Simulation summary

Zr5Ti7O24 (space group P2)
functional: r2SCAN shifted to the HSE06 gap
refractive index at 589 nm (along b): 2.23
refractive index at 589 nm (at 16° from c): 2.35
refractive index at 589 nm (at 19° from a): 2.39

La2Pd3Al9 (space group No. 63)
functional: r²SCAN
volume: 18 Å³ per atom

CaRhZn (space group No. 62)
functional: r²SCAN
plasma frequency: 3.92 eV
rms Fermi velocity: 5.18 ×10⁵ m/s
resistivity times mean free path: 17.6 ×10⁻¹⁶ Ω m²
lowest plasma frequency: 3.26 eV
highest plasma frequency: 4.27 eV
resistivity times mean free path along best axis: 15.0 ×10⁻¹⁶ Ω m²

Fe2Pt6Au (space group C2/m)
functional: r²SCAN
site moments (Fe): 3.49 μB
site moments (Au): 0.07 μB